| Crystal | Space group | Functional | Mean Bader basin volume (Sc) [Å³] | Mean Bader basin volume (Ag) [Å³] |
|---|---|---|---|---|
| ScAg3 | Pm-3n, no. 223 | r2SCAN meta-GGA | 11.3 | 20.4 |